Crystal  Space group  System  Theory  Remark  Result
monoclinic HfO2(001) on amorphous SiO2  -  Si atom (bonded to 3 O at 1.68 to 1.70 Å and 1 Hf at 2.75 Å; 1.8 Å from the defect's centre; 0.7 Å into the amorphous SiO2 from the interface) at an O vacancy (charge -1; spin moment 1 μB; 0.5 Å into the monoclinic HfO2 from the interface) in a stack  r²SCAN ΔSCF on HSE06 geometries  atoms' shifts narrowly missed their lab check; one small model of the interface; the mean of any spin-split line; the frozen core made Si's shifts 12% too large in test molecules  XPS binding-energy shift of Si 2p from the same atom's defect-free value -2.51 eV
low-density amorphous InGaZnO4 (5.24 g/cm³)  -  In atom (bonded to 4 O; 3.17 Å from the defect) at an O vacancy holding one H (charge -1; as H on metal; the missing O was bonded to 1 In, 2 Ga and 1 Zn; nearest metals Zn at 1.6 Å, In at 2.0 Å, Ga at 2.3 Å, In at 3.2 Å and Ga at 3.4 Å)  HSE06 on r²SCAN geometries  such values missed their lab check, which had only other elements; a learned potential made the glass; it may ionize in a larger cell; metals trap two of the electrons, and in HSE06 such forms are almost never as stable as charge +1  ¹¹⁵In C_Q 259 MHz
GaAs (F-43m) with Si on 6.25% of the Ga sites (1.4×10²¹ cm⁻³)  -  periodic array of neutral dopants, at the undoped r2SCAN lattice, no spin-orbit coupling  LAK on r²SCAN geometries  the same calculation in HSE06 missed its lab check; the sampled k-points may miss some valleys  optical gap widening in a charged cell of the undoped host with as many extra electrons and a uniform positive background 0.743 eV; m*e,opt of the undoped host at matched carrier density with jellium compensation 0.248 m₀; unscreened free-carrier plasma energy of the undoped crystal with as many electrons and a uniform neutralising background 2.76 eV
BuOH adsorbed on Mo(110), with half a layer of O in threefold hollows (2×1)  -  molecularly adsorbed at 0.89 per nm²  vdW-DF2  not checked against measurements  Ead (negative values indicate attraction to the surface) -0.92 eV
diamond cubic Si  -  Cl interstitial (Cl_i), charge +1, C2 symmetry, atom: the defect's Cl, with 2 Si as neighbours  RPBE at r²SCAN's lattice  further local modes may be missing  highest single-atom vibrational wavenumber in a 64-site cell with one k-point and all other atoms frozen 385 cm-1
gas-phase reaction MoOF4 + SiF(OH)(OSiH3)2 → Mo(OSiF(OSiH3)2)(OH)F4  -  second reactant: a molecular model of a silanol beside a fluoride; surface modeled: silica  transition-state theory with Eckart tunneling on PBE0-D3(BJ)//ωB97X-D3(BJ)  not checked against measurements  log10 of the high-pressure-limit rate constant (cm³ molecule⁻¹ s⁻¹) at 100 °C -27.8; log10 of the high-pressure-limit rate constant (cm³ molecule⁻¹ s⁻¹) at 200 °C -25.6; log10 of the high-pressure-limit rate constant (cm³ molecule⁻¹ s⁻¹) at 300 °C -24.0; log10 of the high-pressure-limit rate constant (cm³ molecule⁻¹ s⁻¹) at 400 °C -22.9
O vacancy filled by one H in amorphous In-Ga-Zn oxide, In:Ga:Zn atomic ratio 1:3:6  -  total charge 0, r(H–Ga) = 1.59 Å, r(H–Zn) = 1.72 Å, r(H···O) = 2.29 Å to the nearest O  r2SCAN meta-GGA  a learned potential made the glass  net Bader charge of H -0.46 e
amorphous In-Ga mixed oxide with a molar In-to-Ga ratio of 1:2  -  Ga atom (with a share of the trapped electrons; neighbours O at 1.89, 1.90 and 1.95 Å; nearest metal In at 2.62 Å; 3.42 Å from the defect) at interstitial H (charge -1; as a hydroxyl; nearest metals Ga at 2.3 Å, Ga at 2.6 Å, Ga at 2.7 Å, In at 2.8 Å and Ga at 3.1 Å)  LAK ΔSCF on r²SCAN geometries  not checked against measurements; a learned potential made the glass; metals trap two of the electrons, and in HSE06 such forms are almost never as stable as charge +1; includes a lasting rearrangement of the glass; without the cell's charged background, about 0.2 eV higher per unit of positive charge  Ga 2p core-level shift (CLS) from the mean Ga binding energy in the pristine film -0.66 eV
4H-SiC  P63mc, No. 186  H interstitial complexed with N substituting for C (H_i–N_C), 4H polytype, charge +1, spin 1/2, on the quasi-cubic site of C, about Cs symmetry, nucleus: C with 4 Si at 1.89 to 1.90 Å and 1 H at 2.06 Å, 2.06 Å from the atom with the most spin, mean of 2 alike  r²SCAN on HSE06 geometries  this charge is never the stable one  spin density integrated over the atom's Voronoi cell 0.059 electrons
an O vacancy near the interface of amorphous HfO2 on amorphous In3GaZn2O8  -  0.1 Å into the amorphous HfO2 from interface 1, total charge +2, reaction: H in the O vacancy + H on a nearby anion → the vacancy + H2  HSE06 hybrid DFT  one path at one site in one model; not checked against measurements  barrier for the forward reaction 0.57 eV
an O vacancy with added H near the interface of amorphous Al2O3 on amorphous SiO2  -  1.2 Å into the amorphous Al2O3 from interface 1  HISS  one site in one model; a nearby site is lower; a lower state of another sort isn't counted; includes a wider rearrangement of the stack; a lower structure may be missing; not checked against measurements  binding energy of H relative to a free H atom (positive if bound), Fermi level at midgap of amorphous Al2O3 2.68 eV
wet-etch reaction in which aqueous HF2⁻ breaks the Si-Si bond of silicon modeled as a SiH(SiH3)2-SiH3 cluster  -  plus 3 explicit H2O, etchant conc. 1 M, proceeding associatively  ωB97M-V/SMD//B3LYP-D4  this method missed its lab check  gas-phase electronic component of the free-energy barrier at 25 °C 12.6 kJ mol⁻¹; continuum solvation contribution to the Gibbs energy of activation at 25 °C 53.3 kJ mol⁻¹; zero-point vibrational energy (ZPVE) contribution to the Gibbs energy of activation at 25 °C -4.3 kJ mol⁻¹; thermal enthalpy contribution to the Gibbs free energy of activation at 25 °C 4.7 kJ mol⁻¹; -TΔS term in the Gibbs free energy barrier at 25 °C 42.1 kJ mol⁻¹
Ir(001)/P4mm-BaTiO3(001)/Ir(001) junction in short circuit  -  17 cation planes thick, ending in BaO, fcc Ir strained to fit the film, abrupt single-domain model, planes counted from the interface that the polarization points away from  r²SCAN+rVV10  not checked against measurements  polar cation–anion offset (out of plane, cation plane no. 13) 0.18 Å; polar cation–anion offset (out of plane, cation plane no. 14) 0.17 Å; polar cation–anion offset (out of plane, cation plane no. 15) 0.18 Å; polar cation–anion offset (out of plane, cation plane no. 16) 0.16 Å; polar cation–anion offset (out of plane, cation plane no. 17) 0.21 Å
gas-phase reaction Al(OEt)3 → AlH(OEt)2 + MeCHO  -  -  ωB97M-V//PBE0-D3(BJ)  not checked against measurements  molar enthalpy of reaction, Δ_rH_m, at 298 K 184.6 kJ mol⁻¹; reaction free energy at 298 K and 1 bar 131 kJ mol⁻¹; reaction free energy at 500 K and 1 bar 92 kJ mol⁻¹; reaction free energy at 700 K and 1 bar 52 kJ mol⁻¹
the reaction CH3N(CH2)CH2O* → CH3N(CH2)CHO* + H* on Cu(111)  -  -  harmonic transition-state theory on rev-vdW-DF2  this method missed its lab check on barriers  log10 of the forward rate constant in s⁻¹ at 200 °C 8.6; log10 of the forward rate constant in s⁻¹ at 300 °C 9.5; log10 of the forward rate constant in s⁻¹ at 400 °C 10.1; common logarithm of the rate constant of the back reaction in s⁻¹ per site, at 300 °C and unit coverages 6.2
metathesis reaction SiH(CH3)3 + SiH2Cl2 → SiCl(CH3)3 + SiH3Cl in the gas phase  -  -  r²SCAN-D4//ωB97X-D3(BJ)  not checked against measurements  Δ‡H at 298 K (singlet PES, referenced to separated reactants) 135.0 kJ mol⁻¹